compound  system  functional  remark  result
clean Cu(111)  reaction Hf(OtBu)4 → Hf(OtBu)3* + OtBu* (Hf(OtBu)4 = tetrakis(tert-butoxo)hafnium) at a full inhibitor layer of butanethiol (bound by BuSH → C4H9S* + ½ H2; 6.1 per nm²), 1.48 nm² supercell, gas pressure 10 Pa  transition-state theory on optB88-vdW//r2SCAN+rVV10  not checked against measurements; a higher saddle may lie on the way; a product has no bond to the surface, and might desorb; a surface atom is drawn up, over an unknown barrier; an inhibitor lifts off the surface, over an unknown barrier; an unconfirmed saddle; includes a rearrangement of the surface; the inhibitors move aside, over an unknown barrier; the product can fall back, so it assumes a further step that takes 1 s; with estimated vibrations  log10 of the net rate per site in s⁻¹, ignoring competing reactions (150 °C) -29.3; log10 of the net rate per site in s⁻¹, ignoring competing reactions (250 °C) -26.7; log10 of the net rate per site in s⁻¹, ignoring competing reactions (350 °C) -24.9
(0001) surface of β-Si3N4 terminated by NH2 (6.0 nm⁻²) and NH (6.0 nm⁻²)  etch step (*N)SiF3 + H2(g) → *NH + SiHF3(g) (H2 breaking the last Si-N back bond; once the site has reacted with 2 HF; the site also has a dative bond), simulation cell of 1.50 nm²  HSE06-D3(BJ)//r2SCAN+rVV10 with a ωB97M-V cluster correction  not checked against measurements; the reference surface relaxed to a lower form  adsorption energy before reaction (negative if bound) -0.08 eV; reaction energy (from the separated reactants to the separated products) 0.75 eV; reaction energy (from the separated reactants to the adsorbed products, before desorption) 0.16 eV; desorption energy of the gaseous product 0.58 eV
reactant complex of the gas-phase ligand exchange NiCp2 + AlCl3 → NiCpCl + AlCpCl2  triplet electronic state  r2SCAN-D4//ωB97X-D3(BJ)  not checked against measurements  enthalpy at 298 K relative to the separated reactants -38.2 kJ/mol
aqueous-phase reaction between H2O and SiF(OH)(OSiH3)2 forming HF and Si(OH)2(OSiH3)2  undissociated solutes at 1 mol L⁻¹ in pure water, no explicit solvent molecules  PBE0-D3(BJ)/SMD//B3LYP-D4  checked against only a few measurements; the continuum hydrates HF too weakly  Gibbs energy of reaction at 25 °C 29.8 kJ/mol